First-principles data

PBEsol gives CdZrN2 (P3m1) (at the lattice parameters of ZnZrN2) a directional harmonic mean hole mass ⟨1/m_h*⟩⁻¹ of 0.450 mₑ, a stiffness matrix element C11 of 444.8 GPa, a stiffness matrix element C12 of 204.4 GPa, a stiffness matrix element C13 of 223.3 GPa and a stiffness matrix element C33 of 445.1 GPa.
EV93 gives OCl2 (I41/amd) (at 2 GPa) (remark: doubtful) a directional harmonic mean hole mass ⟨1/m_h*⟩⁻¹ of 2.490 mₑ.